Simulation summary

When Zr₃Co₈Cu (R3m, no. 160) is calculated with r2SCAN meta-GGA, the saturation magnetisation μ_0M_s is 0.70 T and the spin polarization at the Fermi level is -49 %.
We ran r2SCAN meta-GGA on Co₄RhIr (Immm, no. 71) and found that its saturation magnetisation μ_0M_s is 1.51 T and its spin polarization at the Fermi level is -35 %.
When KCaNpBr₆ (P3̄1c, no. 163) is calculated with r2SCAN+U, the saturation magnetisation μ_0M_s is 0.14 T.
We ran r2SCAN meta-GGA on EuAgW₂O₈ (C2/m, no. 12) and found that its saturation magnetisation μ_0M_s is 0.45 T.
When Mn3O5F (Pmn21) is calculated with r2SCAN+U, the saturation magnetisation μ_0M_s is 1.32 T and the spin polarization at the Fermi level is 100 %.
When Sc₂As (P6̄2m, no. 189) is calculated with r2SCAN meta-GGA, the saturation magnetisation μ_0M_s is 0.20 T and the spin polarization at the Fermi level is 13 %.
When EuCu₂SiS₄ (I4̄2m, no. 121) is calculated with r2SCAN meta-GGA, the saturation magnetisation μ_0M_s is 0.53 T.
When ZrNb₃Co₈ (P3m1, no. 156) is calculated with r2SCAN meta-GGA, the saturation magnetisation μ_0M_s is 0.89 T and the spin polarization at the Fermi level is -18 %.
When Tl₃Mn₂CrS₆ (C2/m, no. 12) is calculated with r2SCAN meta-GGA, the saturation magnetisation μ_0M_s is 0.51 T and the spin polarization at the Fermi level is 98 %.
When C28H18Eu2N4O16S2 (P-1) is calculated with r2SCAN+rVV10, the saturation magnetisation μ_0M_s is 0.20 T and the spin polarization at the Fermi level is 70 %.
When Sc2CuSi (P21/m) is calculated with r2SCAN meta-GGA, the saturation magnetisation μ_0M_s is 0.13 T and the spin polarization at the Fermi level is 36 %.
When Pb₃V₄O₃F₁₉ (Cc, no. 9) is calculated with r2SCAN+U, the saturation magnetisation μ_0M_s is 0.029 T.